DFT results

HSE06 with spin–orbit coupling gives In5As3Se3 (Pmm2) a S_undoped(600 K) of -585 μV K⁻¹ and a S_undoped(900 K) of -393 μV K⁻¹.
HSE06 with spin–orbit coupling predicts that conduction electrons in AuRbI3 (C2/m) has a maximum PF/τ at 300 K of 10 ×10¹⁰ W/(m K² s), a maximum PF/τ at 600 K of 18 ×10¹⁰ W/(m K² s) and a maximum PF/τ at 900 K of 26 ×10¹⁰ W/(m K² s).
r²SCAN+rVV10 gives cadmium diarsenide (CdAs2) (Pna21) (at 600 K) a median phonon MFP for thermal transport of 75 nm, a median vg of heat-carrying phonons of 1.9 km/s and a median phonon scattering time for heat-carrying modes of 34 ps.
DFT (r2SCAN) gives La3In2Ga3O12 (Ia-3d) a mean on-site force constant Φii of La of 195 N/m, a mean on-site force constant Φii of In of 267 N/m, a mean on-site force constant Φii of Ga of 339 N/m and a mean on-site force constant Φii of O of 186 N/m.